First-principles data

We ran r²SCAN on tetragonal S2SeZn3 in P-4m2 and found that its calculated largest eigenvalue gap in the neighborhood of the Fermi level is 2.269 eV and its calculated gap between the highest occupied and lowest unoccupied levels is 2.269 eV. We ran r²SCAN on neutral yttrium on the calcium site in monoclinic CaSe4Y2 in P2/m (cell size N_atoms = 28) and found that its calculated largest eigenvalue gap in the neighborhood of the Fermi level is 1.393 eV and its calculated gap between the highest occupied and lowest unoccupied levels is 0.000 eV.